Simulation summary

In the lab, Ce2Si2O7 (P21/c) shows a density of 4.84 g/cm³ (type G (pseudo-orthorhombic, P21/n), powder, X-ray density). Calculations on monoclinic cerium disilicate with r2SCAN meta-GGA yield a theoretical density of 4.80 g cm⁻³, a ΔE vs. competing phases of 6 meV per atom and a cohesive energy of the solid of 6.82 eV atom⁻¹. With r2SCAN meta-GGA, we obtain for TmCuS2 in Pnma a theoretical density of 6.17 g cm⁻³ and a ΔE vs. competing phases of -16 meV per atom. Calculations on O₁₉Os₄Sr₇ in No. 12 with r2SCAN meta-GGA yield a theoretical density of 7.14 g cm⁻³, a ΔE vs. competing phases of -6 meV per atom, a cohesive energy of the solid of 5.52 eV atom⁻¹ and an electronic DOS g(EF) of 0.28 per eV per atom. With r2SCAN meta-GGA, we obtain for Gd2Zn6Ge3 in P-62m a theoretical density of 7.76 g cm⁻³, a ΔE vs. competing phases of -1 meV per atom, a cohesive energy of the solid of 3.03 eV atom⁻¹ and an electronic DOS g(EF) of 0.14 per eV per atom. Calculations on ZnInAlO4 in Cmcm with r2SCAN meta-GGA yield a theoretical density of 5.59 g cm⁻³, a ΔE vs. competing phases of 92 meV per atom and a cohesive energy of the solid of 4.94 eV atom⁻¹. With revTPSS, we obtain for Au₅Ba in No. 191 a theoretical density of 14.45 g cm⁻³ and an electronic DOS g(EF) of 0.45 per eV per atom. Calculations on YSc15In32O72 in P3 with r2SCAN meta-GGA yield a theoretical density of 6.20 g cm⁻³, a ΔE vs. competing phases of 43 meV per atom and a cohesive energy of the solid of 5.36 eV atom⁻¹. Calculations on La₃Rh₄Si₄ in No. 71 with r2SCAN meta-GGA yield a theoretical density of 7.25 g cm⁻³, a ΔE vs. competing phases of 11 meV per atom, a cohesive energy of the solid of 5.82 eV atom⁻¹ and an electronic DOS g(EF) of 0.49 per eV per atom.